Simulation summary

Compound, Symmetry, Case, Theory, Result
Hg₂OCl, "P1̄, #2", "Cd_{Hg} center (2-fold site), site fraction 1/16", r2SCAN, cell parameter a 5.956 Å; b-axis length 6.773 Å; length of lattice vector c 9.557 Å; ⟨d⟩ from the doped site to its 2 NNs 2.105 Å; change in cell volume per atom -0.296 %
ZrTeHI, "R3m, #160", -, r2SCAN+D3(BJ), cell parameter a 3.765 Å; length of lattice vector c 22.42 Å; theoretical density 6.276 g/cm^3; average nearest-neighbour interatomic distance 2.557 Å; average spacing between adjacent layers 7.474 Å
V6CoRh, Pm-3, -, r2SCAN, cell parameter a 4.691 Å; theoretical density 7.522 g/cm^3; average nearest-neighbour interatomic distance 2.386 Å; mean bond length at the Co site for 12-fold coordination 2.614 Å
Ba₅SbP₂, "Fmmm, #69", "Te_{P} center, site fraction 1/8", r2SCAN, cell parameter a 12.68 Å; b-axis length 12.66 Å; length of lattice vector c 15.45 Å; ⟨d⟩ from the doped site to its 8 NNs 3.509 Å; change in cell volume per atom 1.769 %
stannite-type Cu₂HgGeS₄, -, "Pt_{Cu} center, site fraction 1/8", r2SCAN, cell parameter a 5.506 Å; length of lattice vector c 10.59 Å; ⟨d⟩ from the doped site to its 4 NNs 2.359 Å; change in cell volume per atom 0.892 %
Cd2HgZn3S6, P3m1, "As substituting for S (next to 1 Hg and 3 Zn), 1 in 18", r2SCAN, cell parameter a 3.969 Å; length of lattice vector c 19.86 Å; ⟨d⟩ from the doped site to its 4 NNs 2.452 Å; change in cell volume per atom 0.600 %
SnB₂O₃F₂, "P31m, #157", "Ge_{Sn} center, site fraction 1/8", r2SCAN+rVV10, cell parameter a 4.485 Å; length of lattice vector c 4.665 Å; ⟨d⟩ from the doped site to its 3 NNs 2.066 Å; change in cell volume per atom -0.610 %
eitelite Na₂MgC₂O₆, -, "B_{C} center, site fraction 1/8", r2SCAN, cell parameter a 4.940 Å; length of lattice vector c 16.19 Å; ⟨d⟩ from the doped site to its 3 NNs 1.355 Å; change in cell volume per atom 0.781 %